When an adlayer of ZrCp on Si-terminated ZrSi2(021) (axes c < a < b) (surface cell area 1.53 nm²) is calculated with rev-vdW-DF2, the work function (0.7 per nm²) is 4.57 eV, the mean Bader charge per adsorbate (0.7 per nm²) is 0.94 e, the work function (1.3 per nm²) is 4.35 eV, the mean Bader charge per adsorbate (1.3 per nm²) is 0.91 e, the work function (2.0 per nm²) is 4.18 eV and the mean Bader charge per adsorbate (2.0 per nm²) is 0.87 e.
When atomic C adlayer on Ru(10-15) (surface cell area 1.35 nm²) is calculated with rev-vdW-DF2 (remark: the surface itself rearranges; may be far too high, as forms that rebuild the surface were set aside), the work function (14.0 per nm²) is 6.06 eV and the mean Bader charge per adsorbate (14.0 per nm²) is -0.54 e.
We ran r²SCAN+rVV10 on pseudomorphic Ni on clean Ta-terminated θ-TaN(0001) (1 atomic layer) (remark: the slab's magnetism may be an artefact) and found that its work function is 3.80 eV, its shortest distance from the first layer to substrate Ta is 2.52 Å, its Bader charge per atom of the first layer is -0.47 e, its magnitude of the top layer's Hirshfeld spin moment per atom is 0.00 μB and its top layer's d-band centre relative to the Fermi level is -1.35 eV.
We ran r²SCAN on a freestanding (10-10) thin film (t = 1.12 nm) of MoP (space group P-6m2) (asymmetric slab of 8 atomic layers, ordered H adlayer (9.7 atoms/nm²) on the P-terminated top surface) (remark: this method missed its lab check on elements' work functions) and found that its work function (mean of the top and bottom faces) is 4.15 eV.
When a freestanding (110) thin film (t = 2.29 nm) of Rh (space group Fm-3m) (thickness of 17 atomic planes) is calculated with PBEsol on rescaled r²SCAN geometries (remark: this method missed its lab check on elements' work functions), the work function is 4.70 eV.
When a free-standing 0.71 nm thick (110) film of CuAl2 (space group I4/mcm) (7 atomic layers, both faces Al-terminated and cut 0.77 Å above the next Cu layer) is calculated with PBEsol on rescaled r²SCAN geometries (remark: this method missed its lab check on elements' work functions), the work function is 4.52 eV.
When a freestanding (110) thin film (t = 2.96 nm) of Al (space group Fm-3m) (thickness of 21 atomic planes) is calculated with PBEsol on rescaled r²SCAN geometries (remark: this method missed its lab check on elements' work functions), the work function is 4.09 eV.
We ran r²SCAN+rVV10 on Sc adatom on substrate-free graphene with a nanopore of four missing atoms (one C and its three nearest neighbours) (adatom binding site, substrate supercell of 68 atoms) and found that its work function (on the atom's side) is 3.97 eV.
When an adlayer of C2H4 on Si-terminated IrSi(011) (axes b < a < c) (1.57 nm² cell) is calculated with rev-vdW-DF2 (remark: a forced packing, past saturation; lies above a mixture of thinner and denser layers in rev-vdW-DF2), the work function (5.7 per nm²) is 4.13 eV and the mean Bader charge per adsorbate (5.7 per nm²) is -0.68 e.
We ran rev-vdW-DF2 on adsorbed C2H4 on the (111) surface of iridium (surface cell area 1.03 nm²) (remark: at best metastable in rev-vdW-DF2; a forced packing, past saturation) and found that its work function (8.7 per nm²) is 3.90 eV and its mean Bader charge per adsorbate (8.7 per nm²) is -0.19 e.
We ran r²SCAN+rVV10 on pseudomorphic Al on Ir(111) (3 monolayers) and found that its work function is 4.07 eV, its shortest distance from the first layer to substrate Ir is 2.55 Å, its Bader charge per atom of the first layer is 1.37 e and its magnitude of the top layer's Hirshfeld spin moment per atom is 0.00 μB.
When bare Cu(110) following fluorine adsorption, 1.4 × 10¹⁴ cm⁻² F added (0.72 nm² surface cell) is calculated with rev-vdW-DF2//r²SCAN+rVV10 (remark: r2SCAN+rVV10 missed its lab check on level shifts), the work function is 5.21 eV and the change in work function from the unmodified surface is 0.49 eV.
When an adlayer of PF3 on Si-terminated Mo5Si3(110) (1.01 nm² cell) is calculated with rev-vdW-DF2 (remark: at best metastable in rev-vdW-DF2; a forced packing, past saturation), the work function (6.0 per nm²) is 5.45 eV and the mean Bader charge per adsorbate (6.0 per nm²) is -0.20 e.
When CH3O adlayer on the Al-terminated Al3Ti (110) facet (surface cell area 1.4 nm²) is calculated with rev-vdW-DF2, the work function (5.7 per nm²) is 2.80 eV, the mean Bader charge per adsorbate (5.7 per nm²) is -0.96 e, the work function (7.1 per nm²) is 2.57 eV and the mean Bader charge per adsorbate (7.1 per nm²) is -0.97 e.
When a freestanding (0001) thin film (t = 0.84 nm) of VSi2 (space group P6222) (thickness of 4 atomic planes) is calculated with RPBE on rescaled r²SCAN geometries (remark: this method missed its lab check on elements' work functions), the work function is 3.97 eV.
When a freestanding (110) thin film (t = 1.05 nm) of AlRh (space group Pm-3m) (thickness: 5 atomic layers, adsorbate: Cl (ordered, top side only), coverage: 8 atoms/nm²) is calculated with r²SCAN (remark: this method missed its lab check on elements' work functions), the work function (mean of the top and bottom faces) is 5.05 eV.